Computed values

| Crystal | Symmetry | System | Theory | ΔE_f [eV] |
|---|---|---|---|---|
| In2Ga2PSb3 | No. 156 | neutral P monovacancy (V_P), 32-atom supercell, elemental reference states | r2SCAN | 2.6 |
| BaMg2Ag4 | No. 139 | neutral H interstitial defect (H_i), 28-atom supercell, elemental reference states | MACE-MPA-0 (machine-learned potential) | 0.1 |
| Mg4Rh7As6 | No. 229 | neutral As monovacancy (V_As), 34-atom supercell, elemental reference states | r2SCAN | 2.1 |
| CuCd2GaS4 | No. 8 | neutral Cu monovacancy (V_Cu), 32-atom supercell, elemental reference states | r2SCAN | 1.0 |